Computed values

Task: estimate the PBEsol result for Cd2PCl [P3m1].
Answer: volume 27.2 Å³/atom